DFT results

With r2SCAN molecular dynamics, we obtain for the O primary knock-on atom (PKA) in SiO2 (α-quartz phase, one run, 15.7 eV primary knock-on atom with 2 bonds to Si, 180 atoms, T = 0 K, initial velocity along [0.1 0.09 -0.19 1] at 54° to one of its bond vectors, aimed 1.3 Å off the Si atom 1.0 Å ahead) a potential energy relative to the perfect crystal at 2.45 fs of 1.73 eV, a potential energy relative to the perfect crystal at 4.09 fs of 3.58 eV, a potential energy relative to the perfect crystal at 5.8 fs of 4.76 eV, a potential energy relative to the perfect crystal at 8.6 fs of 5.75 eV, a potential energy relative to the perfect crystal at 12.76 fs of 8.14 eV and a potential energy relative to the perfect crystal at 18.91 fs of 10.52 eV.
Calculations on atomic F adsorbed on Al-terminated θ-CuAl2(001) with optB88-vdW//rev-vdW-DF2 (remark: the same calculation in rev-vdW-DF2 missed its lab check) yield an energy of adsorption (negative = exothermic) of -5.67 eV and a formation energy w.r.t. HF(g) + H2(g) of -1.88 eV.